Computed values

When ScYO₃ (R3c) is calculated with DFT (PBEsol), the density is 4.767 g/cm³, the mean distance to the nearest neighbour is 2.092 Å, the lattice constant a is 5.541 Å, the lattice constant c is 14.30 Å and the mean distance from the Y site to its 6 nearest neighbours is 2.283 Å. Measurements on ScYO3 (perovskite, Pnma) find a density of 4.931 g/cm³ (from unit-cell volume).
We ran DFT-LDA on AlSbO4 (P3121) and found that its mean electron effective mass is 0.47 electron masses.